Calculated properties

AlSiS3 in R-3 was studied in DFT-r2SCAN, where its electronic permittivity by r2SCAN equals 5.53.